Calculated properties

## SiSn (P6$_{3}$/mmc, no. 194)
MACE-MPA-0 (machine-learned potential) results
relative total energy (P$\bar{3}$m1 phase taken as zero): 254.2 meV/atom

## LiSbS$_{2}$ (C2/c, no. 15)
PET-MAD-S 1.6+D3(BJ) (machine-learned potential) results
relative total energy (P$\bar{3}$m1 phase taken as zero): -66.96 meV/atom

## SnSi$_{2}$ (P6/mmm, no. 191)
GGA-PBE results
remark: doubtful: it includes the strain energy of another functional's geometry
relative total energy (P$\bar{3}$m1 phase taken as zero): 232.0 meV/atom

## lanthanum oxide (P6/mmm, no. 191), initial space group P$\bar{6}$2m
GGA-PBE results
relative total energy (P$\bar{3}$m1 phase taken as zero): 209.0 meV/atom

## BiSe (Fm-3m)
PET-OMAD-S (machine-learned potential) results
remark: doubtful: it includes the strain energy of another functional's geometry
relative total energy (P$\bar{3}$m1 phase taken as zero): 124.5 meV/atom